Calculations on C₁₂H₁₀Cl₂HgN₂O₄ (space group P-1) with r2SCAN+D3(BJ) (remark: doubtful) yield a hole effective mass mh* harmonically averaged over directions of 2.063 m0. Calculations on BeCuGaS₃ (space group Cc) with MS1 (remark: doubtful) yield a hole effective mass mh* harmonically averaged over directions of 0.837 m0. With rVV10, we obtain for C₆H₃I₃ (space group P2₁2₁2₁) (at 6 GPa) (remark: doubtful) a hole effective mass mh* harmonically averaged over directions of 0.993 m0. With AM05, we obtain for barium hexafluoronickelate(IV) (space group R-3m) (+4.5% biaxial strain in the (0001) plane) (remark: doubtful) a hole effective mass mh* harmonically averaged over directions of 6.590 m0. Calculations on MnNiTe₂O₈ (space group P-3m1) with r2SCAN (remark: doubtful) yield a hole effective mass mh* harmonically averaged over directions of 0.772 m0. Calculations on Ca₃In₃Sn₂VO₁₄ (space group P321) with r2SCAN yield a hole effective mass mh* harmonically averaged over directions of 4.038 m0. Calculations on Ca2Sc2O5 (space group P4/mmm) with mBEEF (remark: doubtful) yield a hole effective mass mh* harmonically averaged over directions of 1.250 m0. With r2SCAN+D3(BJ), we obtain for C10H6Ga2F4N4 (space group C2/m) (remark: doubtful: it relaxed to a cell whose proportions differ from the given one's by over 8%) a hole effective mass mh* harmonically averaged over directions of 4.642 m0. Calculations on C₄H₇N₃Te₂ (space group P2₁/c) with r2SCAN+D3(BJ) (remark: doubtful: the cells may differ in a second way, such as a distortion that only some of them made, so their differences needn't come from the stated change) yield a hole effective mass mh* harmonically averaged over directions of 1.016 m0. Calculations on silicon(IV) sulfide (space group C222₁) with HSE06 (remark: doubtful) yield a hole effective mass mh* harmonically averaged over directions of 1.343 m0. With mBJ, we obtain for dipotassium peroxide (space group Cmce) (+0.75% uniaxial strain along [100]) a hole effective mass mh* harmonically averaged over directions of 7.369 m0. With r2SCAN+rVV10, we obtain for PbBeSTe (space group I-4m2) a hole effective mass mh* harmonically averaged over directions of 0.490 m0.